Compound; Space group; Case; Theory; Result; measured
HfCrC; P3m1; -; PET-OMat-S (machine-learned potential); heat of formation -0.29 eV/atom; -
NbP; P-6m2, No. 187; under biaxial strain of +1.5% in the (0001) plane; PBEsol; "cell parameter a 3.340 Å; c-axis length 3.283 Å; ρ 6.485 g/cc; mean NN distance 2.532 Å; shortest P–neighbor distance in the first coordination shell 2.532 Å; maximum first-shell bond length around phosphorus 2.532 Å"; unstrained NbP (tetragonal, I41md): density 6.5 g/cm³ (298 K)